In4Ga2As3Sb3 (Amm2, #38), at 3 GPa | r2SCAN+D3(BJ) | average DOS within approximately ±0.4 eV of the Fermi level: 0.268 states/eV per atom
AgBiGe2P4 (I-4) | GGA-PBE | average DOS within approximately ±0.2 eV of the Fermi level: 0.146 states/eV per atom